DFT results

VReSe3Te (Pm) / PBEsol+DMFT / largest lasting moment of a d shell in the paramagnet: 0.146 μB / largest instantaneous moment of a d shell: 1.796 μB / mass enhancement of the quasiparticles: 1.121